Compound	Symmetry	Theory	Electronic contribution to the dielectric constant from r2SCAN
cubic AcLiCs$_2$Br$_6$	Fm$\bar{3}$m	r2SCAN	3.00